Computed values

c-C5H5(a) → c-[CCHCHCHCH](a) + H(a) on Rh(111)
functional: rev-vdW-DF2
length of the breaking C-H bond in the transition state: 1.71 Å
imaginary frequency of the transition state (magnitude, rigid slab): 803 cm⁻¹
net adsorbate charge at the transition state from Bader analysis: -0.22 e
ZPE correction to the forward barrier: -0.18 eV

elementary step cyclo[CCHCH(O)CHCH]* + O* -> cyclo[CCCH(O)CHCH]* + OH* on the Ru(10-11) surface
functional: rev-vdW-DF2
remark: the barrier may be too low, as DFT didn't follow the whole path
length of the breaking C-H bond in the transition state: 1.74 Å
hydrogen-oxygen distance in the activated complex (bond being formed): 1.06 Å
imaginary frequency of the transition state (magnitude, rigid slab): 109 cm⁻¹
net adsorbate charge at the transition state from Bader analysis: -1.68 e
ZPE correction to the forward barrier: -0.11 eV

HCHO* → HCO* + H* on Mo(111)
functional: rev-vdW-DF2
length of the breaking C-H bond in the transition state: 1.63 Å
imaginary frequency of the transition state (magnitude, rigid slab): 911 cm⁻¹
net adsorbate charge at the transition state from Bader analysis: -1.03 e
ZPE correction to the forward barrier: -0.16 eV

the reaction CH2NHC* → CHNHC* + H* on Ir(111)
functional: rev-vdW-DF2
length of the breaking C-H bond in the transition state: 1.52 Å
imaginary frequency of the transition state (magnitude, rigid slab): 869 cm⁻¹
net adsorbate charge at the transition state from Bader analysis: -0.28 e
ZPE correction to the forward barrier: -0.18 eV